DFT results

When an O_As center in cubic indium arsenide (F-43m) (1×10²⁰ cm⁻³ of defects in the +1 charge state, neglecting phonon-carrier scattering) is calculated with r2SCAN + T-matrix and Boltzmann transport (remark: this method missed its lab check on dopants that give free carriers; the defect's scattering is probably a little low; the host's gap nearly or wholly closes in this functional; rough, as an atom is too loosely held to be harmonic), the lattice thermal conductivity at 300 K (free paths limited by boundaries to 20 nm) is 2.55 W/(m K), the lattice thermal conductivity at 300 K (free paths limited by boundaries to 100 nm) is 4.45 W/(m K) and the lattice thermal conductivity at 300 K (free paths limited by boundaries to 1000 nm) is 6.07 W/(m K).

When a H_i center in zinc-blende Ge0.5Si0.5 (ordered host, 1×10²⁰ defects per cm³ in charge state +1, excluding free-carrier scattering) is calculated with HSE06 (partly with r2SCAN force constants) + T-matrix and Boltzmann transport (remark: the same calculation in r2SCAN missed its lab check on dopants that give free carriers; the real, disordered material conducts heat much less well; rough, as an atom is too loosely held to be harmonic), the lattice thermal conductivity at 300 K (with only the defect's force-constant change, as if it had no mass) is 87.6 W/(m K).

When a Sn_C center in 4H-silicon carbide (P63mc) (4H polytype, C(h) site, q = +1, 1 unpaired electron, no phonon-carrier scattering, defect concentration 1×10²⁰ cm⁻³, directionally averaged) is calculated with r2SCAN + T-matrix and Boltzmann transport (remark: this method missed its lab check on dopants that give free carriers; the defect's scattering is probably a little low; leaves out scattering by the defect's spin or reorientation; rough, as its electronic state depends on the k-points), the lattice thermal conductivity at 300 K (free paths limited by boundaries to 20 nm) is 22.1 W/(m K), the lattice thermal conductivity at 300 K (free paths limited by boundaries to 100 nm) is 41.4 W/(m K) and the lattice thermal conductivity at 300 K (free paths limited by boundaries to 1000 nm) is 61.8 W/(m K).

We ran HSE06 (partly with r2SCAN force constants) + T-matrix and Boltzmann transport on a C_As center in zinc-blende aluminum arsenide (F-43m) (-1 charge state, excluding phonon scattering by free carriers) (remark: the same calculation in r2SCAN missed its lab check on dopants that give free carriers; the defect's scattering is probably a little low) and found that its lattice thermal conductivity at 300 K (1e17 defects/cm³) is 99.9 W/(m K), its lattice thermal conductivity at 300 K (1e18 defects/cm³) is 98.0 W/(m K), its lattice thermal conductivity at 300 K (1e19 defects/cm³) is 84.3 W/(m K), its lattice thermal conductivity at 300 K (1e20 defects/cm³) is 47.3 W/(m K) and its lattice thermal conductivity at 300 K (1e21 defects/cm³) is 17.8 W/(m K).

When a W_B center in cubic boron nitride (charge-neutral, 1 unpaired spin) is calculated with r2SCAN + T-matrix and Boltzmann transport (remark: this method missed its lab check; leaves out scattering by the defect's spin or reorientation; the force constants are rough), the lattice thermal conductivity at 300 K (1e17 defects/cm³) is 798 W/(m K), the lattice thermal conductivity at 300 K (1e18 defects/cm³) is 750 W/(m K), the lattice thermal conductivity at 300 K (1e19 defects/cm³) is 587 W/(m K), the lattice thermal conductivity at 300 K (1e20 defects/cm³) is 250 W/(m K) and the lattice thermal conductivity at 300 K (1e21 defects/cm³) is 49.9 W/(m K).

We ran HSE06 (partly with r2SCAN force constants) + T-matrix and Boltzmann transport on a N_P center in zinc-blende gallium phosphide (F-43m) (neutral, defect concentration 1 × 10²⁰ cm⁻³) (remark: the same calculation in r2SCAN missed its lab check) and found that its lattice thermal conductivity at 300 K (free paths limited by boundaries to 20 nm) is 7.34 W/(m K), its lattice thermal conductivity at 300 K (free paths limited by boundaries to 100 nm) is 18.7 W/(m K) and its lattice thermal conductivity at 300 K (free paths limited by boundaries to 1000 nm) is 46.5 W/(m K).

When a F_N center in wurtzite gallium nitride (neutral, off-site F, vacancy–interstitial-like, directionally averaged) is calculated with r2SCAN + T-matrix and Boltzmann transport (remark: this method missed its lab check; rough, as an atom is too loosely held to be harmonic), the lattice thermal conductivity at 300 K (1e17 defects/cm³) is 239 W/(m K), the lattice thermal conductivity at 300 K (1e18 defects/cm³) is 227 W/(m K), the lattice thermal conductivity at 300 K (1e19 defects/cm³) is 175 W/(m K) and the lattice thermal conductivity at 300 K (1e20 defects/cm³) is 76.0 W/(m K).

When a Cl_P center in zinc-blende aluminum phosphide (1×10²⁰ cm⁻³ of defects in the +2 charge state, neglecting phonon-carrier scattering) is calculated with PBEsol (partly with r2SCAN force constants) + T-matrix and Boltzmann transport (remark: the same calculation in r2SCAN missed its lab check on dopants that give free carriers; the defect's scattering is probably a little low), the lattice thermal conductivity at 300 K (with only the defect's force-constant change) is 43.5 W/(m K).

We ran HSE06 (partly with r2SCAN force constants) + T-matrix and Boltzmann transport on an Y_Zn center in indium gallium zinc oxide (ZnInGaO4) (R3m) (modeled as ordered, 1 x 10^20 defects per cm^3 of charge +1, ignoring phonon scattering by free carriers, mean over all directions) (remark: the same calculation in r2SCAN missed its lab check on dopants that give free carriers; the real, disordered material conducts heat much less well) and found that its lattice thermal conductivity at 300 K (with only the defect's mass change) is 24.7 W/(m K).

When a F_i center in zinc-blende boron arsenide (1×10²⁰ cm⁻³ of defects in the -1 charge state, neglecting phonon-carrier scattering) is calculated with r2SCAN + T-matrix and Boltzmann transport (remark: this method missed its lab check on dopants that give free carriers), the lattice thermal conductivity at 300 K (with only the defect's force-constant change, as if it had no mass) is 340 W/(m K).

When Pd on Al's site in wurtzite AlN (P63mc) (neutral, 3 unpaired electrons, 1e20 defects/cm³, averaged over directions) is calculated with r2SCAN + T-matrix and Boltzmann transport (remark: this method missed its lab check; leaves out scattering by the defect's spin or reorientation), the lattice thermal conductivity at 300 K (with only the defect's mass change) is 149 W/(m K) and the lattice thermal conductivity at 300 K (with only the defect's force-constant change) is 196 W/(m K).

We ran HSE06 (partly with r2SCAN force constants) + T-matrix and Boltzmann transport on a H_As center in ZB gallium arsenide (charge state +2, off-center H, free-carrier scattering neglected, defect concentration 1×10²⁰ cm⁻³) (remark: the same calculation in r2SCAN missed its lab check on dopants that give free carriers; rough, as an atom is too loosely held to be harmonic) and found that its lattice thermal conductivity at 300 K (with only the defect's mass change) is 37.5 W/(m K).

When a Hf_Ge center in argutite (germanium dioxide) (isotropic average, with 1e20 neutral defects per cm³) is calculated with r2SCAN + T-matrix and Boltzmann transport (remark: this method missed its lab check), the lattice thermal conductivity at 300 K (free paths limited by boundaries to 20 nm) is 13.1 W/(m K), the lattice thermal conductivity at 300 K (free paths limited by boundaries to 100 nm) is 21.5 W/(m K) and the lattice thermal conductivity at 300 K (free paths limited by boundaries to 1000 nm) is 30.3 W/(m K).

When a N_O center in wurtzite beryllium oxide (1×10²⁰ cm⁻³ of defects in the -1 charge state, neglecting phonon-carrier scattering) is calculated with PBEsol (partly with r2SCAN force constants) + T-matrix and Boltzmann transport (remark: the same calculation in r2SCAN missed its lab check on dopants that give free carriers; the defect's scattering is probably a little low; the change in the bonds probably reaches beyond the atoms calculated), the lattice thermal conductivity at 300 K (perpendicular to c) is 320 W/(m K) and the lattice thermal conductivity at 300 K (along c) is 320 W/(m K).

When a N_O center in m-zirconia (three-coordinate oxygen site, charge state -1, defect density 1 × 10^20 cm^-3, without electron-phonon scattering, unit cell with a < b < c) is calculated with PBEsol (partly with r2SCAN force constants) + T-matrix and Boltzmann transport (remark: the same calculation in r2SCAN missed its lab check on dopants that give free carriers; the defect's scattering is probably a little low; the host's anharmonic force constants fit less well than usual), the lattice thermal conductivity at 300 K (along a) is 10.2 W/(m K), the lattice thermal conductivity at 300 K (along b) is 12.2 W/(m K) and the lattice thermal conductivity at 300 K (perpendicular to a and b) is 9.10 W/(m K).

We ran HSE06 (partly with r2SCAN force constants) + T-matrix and Boltzmann transport on an As_O center in α-alumina (orientationally averaged, 1×10²⁰ cm⁻³ defects in the +5 charge state, As displaced on relaxation into an interstitial–vacancy-like pair, without phonon–carrier scattering) (remark: the same calculation in r2SCAN missed its lab check on dopants that give free carriers; the defect's scattering is probably a little low; rough, as an atom is too loosely held to be harmonic) and found that its lattice thermal conductivity at 300 K (with only the defect's force-constant change) is 21.9 W/(m K).

When a Mn_Mg center in B1 magnesium oxide (1 × 10^20 defects per cm^3, each with charge +2 and 3 unpaired electrons, no phonon scattering by free carriers) is calculated with r2SCAN + T-matrix and Boltzmann transport (remark: this method missed its lab check on dopants that give free carriers; leaves out scattering by the defect's spin or reorientation), the lattice thermal conductivity at 300 K (with only the defect's mass change) is 47.0 W/(m K).

When an As_Si center in beta-silicon nitride (P63/m) (1×10²⁰ cm⁻³ of defects in the +1 charge state, neglecting phonon-carrier scattering) is calculated with PBEsol (partly with r2SCAN force constants) + T-matrix and Boltzmann transport (remark: the same calculation in r2SCAN missed its lab check on dopants that give free carriers; the defect's scattering is probably a little low; this method makes the pure crystal's conductivity far too high), the lattice thermal conductivity at 300 K (perpendicular to c) is 72.7 W/(m K) and the lattice thermal conductivity at 300 K (along c) is 139 W/(m K).

When a Fe_i center in corundum-type gallium oxide (charge state +2, 4 unpaired electrons, free-carrier scattering neglected, directionally averaged) is calculated with HSE06 (partly with r2SCAN force constants) + T-matrix and Boltzmann transport (remark: the same calculation in r2SCAN missed its lab check on dopants that give free carriers; the defect's scattering is probably a little low; leaves out scattering by the defect's spin or reorientation), the lattice thermal conductivity at 300 K (1e17 defects/cm³) is 14.7 W/(m K), the lattice thermal conductivity at 300 K (1e18 defects/cm³) is 14.6 W/(m K), the lattice thermal conductivity at 300 K (1e19 defects/cm³) is 14.2 W/(m K), the lattice thermal conductivity at 300 K (1e20 defects/cm³) is 11.5 W/(m K) and the lattice thermal conductivity at 300 K (1e21 defects/cm³) is 6.22 W/(m K).

We ran HSE06 (partly with r2SCAN force constants) + T-matrix and Boltzmann transport on a Se_O center in bixbyite indium oxide (neutral, defect concentration 1 × 10²⁰ cm⁻³) (remark: the same calculation in r2SCAN missed its lab check) and found that its lattice thermal conductivity at 300 K (with only the defect's mass change) is 12.4 W/(m K) and its lattice thermal conductivity at 300 K (with only the defect's force-constant change) is 10.9 W/(m K).

When a Cu_Al center in zinc-blende aluminum antimonide (1×10²⁰ cm⁻³ of defects in the -2 charge state, neglecting phonon-carrier scattering) is calculated with PBEsol (partly with r2SCAN force constants) + T-matrix and Boltzmann transport (remark: the same calculation in r2SCAN missed its lab check on dopants that give free carriers; the defect's scattering is probably a little low), the lattice thermal conductivity at 300 K (with only the defect's force-constant change) is 33.3 W/(m K).

We ran r2SCAN + T-matrix and Boltzmann transport on interstitial F in diamond cubic Si (Fd-3m) (charge -1, no free-carrier scattering, 1e20 defects/cm³) (remark: this method missed its lab check on dopants that give free carriers) and found that its lattice thermal conductivity at 300 K (free paths limited by boundaries to 20 nm) is 14.4 W/(m K), its lattice thermal conductivity at 300 K (free paths limited by boundaries to 100 nm) is 29.0 W/(m K) and its lattice thermal conductivity at 300 K (free paths limited by boundaries to 1000 nm) is 50.9 W/(m K).

We ran PBEsol (partly with r2SCAN force constants) + T-matrix and Boltzmann transport on a C_O center in m-hafnium oxide (three-coordinate oxygen site, charge state -2, defect density 1 × 10^20 cm^-3, without electron-phonon scattering, unit cell with a < b < c) (remark: the same calculation in r2SCAN missed its lab check on dopants that give free carriers; the defect's scattering is probably a little low; the host's anharmonic force constants fit less well than usual) and found that its lattice thermal conductivity at 300 K (along a) is 10.8 W/(m K), its lattice thermal conductivity at 300 K (along b) is 12.5 W/(m K) and its lattice thermal conductivity at 300 K (perpendicular to a and b) is 9.36 W/(m K).

When a Sc_Sn center in rutile tin dioxide (1×10²⁰ cm⁻³ of defects in the -1 charge state, neglecting phonon-carrier scattering) is calculated with PBEsol (partly with r2SCAN force constants) + T-matrix and Boltzmann transport (remark: the same calculation in r2SCAN missed its lab check on dopants that give free carriers; the defect's scattering is probably a little low), the lattice thermal conductivity at 300 K (perpendicular to c) is 30.2 W/(m K) and the lattice thermal conductivity at 300 K (along c) is 42.9 W/(m K).